First-principles data

LAK on r2SCAN geometries predicts that an O atom (bonded to 2 Ga and 2 Zn; 3.02 Å from the defect) at an O vacancy (charge +2; the missing O was bonded to 2 Ga and 1 Zn; nearest metals Ga at 2.0 Å, Ga at 2.3 Å, Zn at 2.5 Å, Ga at 3.1 Å and Ga at 3.4 Å) in amorphous ternary oxide containing gallium and zinc in a mole ratio of 2 to 1 (remark: such values missed their lab check; a learned potential made the glass; includes a lasting rearrangement of the glass) has a C_Q(¹⁷O) of -3.77 MHz. HSE06 on r2SCAN geometries predicts that an O atom (bonded to 1 In and 2 Ga; 3.90 Å from the defect) at interstitial H (charge +1; as a hydroxyl; nearest metals In at 2.6 Å, In at 2.7 Å, In at 2.7 Å, Ga at 2.8 Å and In at 3.0 Å) in amorphous In-Ga-Zn-O (In:Ga:Zn = 3:2:1) (remark: such values missed their lab check; a learned potential made the glass) has a C_Q(¹⁷O) of 5.75 MHz. HSE06 on r2SCAN geometries predicts that an O atom (bonded to 2 Ga and 1 Zn; 3.04 Å from the defect) at interstitial H (charge -1; as a hydroxyl; nearest metals Ga at 2.4 Å, Zn at 2.5 Å, Zn at 2.5 Å, Ga at 2.6 Å and Ga at 2.7 Å) in amorphous ternary oxide containing gallium and zinc in a mole ratio of 5 to 1 (remark: such values missed their lab check; a learned potential made the glass; metals trap two of the electrons; includes a lasting rearrangement of the glass) has a C_Q(¹⁷O) of 5.16 MHz. HSE06 on r2SCAN geometries gives an O atom (bonded to 4 In; to 3 In without the defect; 2.74 Å from the defect) at interstitial H (charge -1; as H on metal; nearest metals In at 1.9 Å, In at 2.0 Å, In at 2.9 Å, In at 3.1 Å and In at 3.3 Å) in amorphous ternary oxide containing indium and zinc in a mole ratio of 5 to 1 (remark: such values missed their lab check; a learned potential made the glass; usually not the lowest form at this charge; includes a lasting rearrangement of the glass) a C_Q(¹⁷O) of -2.70 MHz. r²SCAN predicts that an O atom (bonded to 2 In and 1 Ga; 3.01 Å from the defect) at an O vacancy holding one H (charge +1; as H on metal; the missing O was bonded to 2 In and 2 Ga; nearest metals Ga at 1.8 Å, Ga at 2.6 Å, In at 2.7 Å, Ga at 3.5 Å and Ga at 3.5 Å) in amorphous ternary oxide containing indium and gallium in a mole ratio of 2 to 1 (remark: such values missed their lab check; a learned potential made the glass; includes a lasting rearrangement of the glass) has a C_Q(¹⁷O) of 5.88 MHz and an asymmetry ηQ of the quadrupole coupling tensor of 0.52. HSE06 on r2SCAN geometries predicts that an O atom (bonded to 2 In and 1 Ga; 2.84 Å from the defect) at interstitial H (charge -1; as H on metal; nearest metals In at 1.7 Å, Ga at 2.7 Å, In at 2.8 Å, Ga at 2.8 Å and Ga at 3.4 Å) in amorphous ternary oxide containing indium and gallium in a mole ratio of 1 to 1 (remark: such values missed their lab check; a learned potential made the glass; usually not the lowest form at this charge) has a C_Q(¹⁷O) of 6.26 MHz. r²SCAN predicts that an O atom (bonded to 3 In and 1 Zn at 2.05 to 2.17 Å) in amorphous In-Zn oxide (In:Zn = 2:1) (defect-free, quenched sample 3) (remark: such values missed their lab check; a learned potential made the glass) has a C_Q(¹⁷O) of 1.71 MHz and an asymmetry ηQ of the quadrupole coupling tensor of 0.72. r²SCAN gives an O atom (bonded to 2 In and 2 Ga; 3.75 Å from the defect) at an O vacancy (charge +2; the missing O was bonded to 1 In and 3 Ga; nearest metals In at 2.0 Å, Ga at 2.3 Å, Ga at 2.3 Å, Ga at 2.6 Å and Ga at 3.4 Å) in amorphous In-Ga-Zn-O (In:Ga:Zn = 1:2:1) (remark: such values missed their lab check; a learned potential made the glass; includes a lasting rearrangement of the glass) a C_Q(¹⁷O) of 2.28 MHz and an asymmetry ηQ of the quadrupole coupling tensor of 0.39. r²SCAN predicts that an O atom (bonded to 1 In and 3 Zn; 2.55 Å from the defect) at an O vacancy (charge +2; the missing O was bonded to 1 In and 3 Zn; nearest metals Zn at 2.2 Å, Zn at 2.2 Å, In at 2.6 Å, Zn at 2.6 Å and Zn at 3.5 Å) in amorphous ternary oxide containing indium and zinc in a mole ratio of 1 to 3 (remark: such values missed their lab check; a learned potential made the glass) has a C_Q(¹⁷O) of -2.28 MHz and an asymmetry ηQ of the quadrupole coupling tensor of 0.79. r²SCAN gives an O atom (bonded to 3 Ga; 3.56 Å from the defect) at interstitial H (charge +1; as a hydroxyl; nearest metals Ga at 2.3 Å, Ga at 2.6 Å, Ga at 2.7 Å, Ga at 2.7 Å and Ga at 2.9 Å) in amorphous Ga2O3 (remark: such values missed their lab check; a learned potential made the glass) a C_Q(¹⁷O) of 4.45 MHz and an asymmetry ηQ of the quadrupole coupling tensor of 0.36. LAK on r2SCAN geometries predicts that an O atom (bonded to 1 Ga and 2 Zn; 1.56 Å from the defect) at interstitial H (charge +1; as a hydroxyl; nearest metals Zn at 2.3 Å, Zn at 2.5 Å, Ga at 2.6 Å, Zn at 2.8 Å and Zn at 2.9 Å) in amorphous ternary oxide containing gallium and zinc in a mole ratio of 1 to 2 (remark: such values missed their lab check; a learned potential made the glass) has a C_Q(¹⁷O) of 3.11 MHz. HSE06 on r2SCAN geometries gives an O atom (bonded to 2 In and 1 Ga; 2.44 Å from the defect) at an O vacancy holding one H (charge -1; as H on metal; the missing O was bonded to 2 In, 1 Ga and 1 Zn; nearest metals In at 1.7 Å, Zn at 2.2 Å, Ga at 2.3 Å, In at 3.1 Å and Ga at 3.4 Å) in amorphous In-Ga-Zn oxide (In:Ga:Zn = 2:3:1) (remark: such values missed their lab check; a learned potential made the glass; it may ionize in a larger cell; metals trap two of the electrons, and in HSE06 such forms are almost never as stable as charge +1) a C_Q(¹⁷O) of 5.74 MHz. HSE06 on r2SCAN geometries predicts that an O atom (bonded to 4 Zn; 2.86 Å from the defect) at an O vacancy with one H 3.8 Å away (charge -1; as H on metal; the missing O was bonded to 1 In, 1 Ga and 2 Zn; the metals nearest to the vacant site are Zn at 1.6 Å, In at 1.6 Å, Zn at 2.1 Å, Zn at 2.4 Å and Ga at 2.9 Å) in amorphous In-Ga-Zn-O (In:Ga:Zn = 1:1:4) (remark: such values missed their lab check; a learned potential made the glass; it may ionize in a larger cell; metals trap two of the electrons, and in HSE06 such forms are almost never as stable as charge +1) has a C_Q(¹⁷O) of -2.57 MHz. LAK on r2SCAN geometries predicts that an O atom (bonded to 4 Zn; 3.25 Å from the defect) at interstitial H (charge -1; as a hydroxyl; nearest metals Zn at 2.3 Å, Zn at 2.4 Å, Ga at 2.6 Å, Zn at 2.9 Å and Ga at 2.9 Å) in amorphous ternary oxide containing gallium and zinc in a mole ratio of 1 to 1 (remark: such values missed their lab check; a learned potential made the glass; metals trap two of the electrons; includes a lasting rearrangement of the glass) has a C_Q(¹⁷O) of -2.68 MHz. HSE06 on r2SCAN geometries gives an O atom (bonded to 3 In and 1 Zn; 3.20 Å from the defect) at interstitial H (charge +1; as a hydroxyl; nearest metals Zn at 2.5 Å, Zn at 2.6 Å, In at 2.8 Å, In at 2.8 Å and In at 3.2 Å) in amorphous In-Ga-Zn-O (In:Ga:Zn = 2:1:2) (remark: such values missed their lab check; a learned potential made the glass; includes a lasting rearrangement of the glass) a C_Q(¹⁷O) of -2.90 MHz. LAK on r2SCAN geometries predicts that an O atom (bonded to 4 Zn; 3.69 Å from the defect) at an O vacancy (charge 0; the missing O was bonded to 1 Ga and 2 Zn; nearest metals Zn at 1.6 Å, Zn at 1.6 Å, Ga at 1.6 Å, Zn at 3.2 Å and Zn at 3.4 Å) in amorphous ternary oxide containing gallium and zinc in a mole ratio of 1 to 5 (remark: such values missed their lab check; a learned potential made the glass) has a C_Q(¹⁷O) of 2.08 MHz.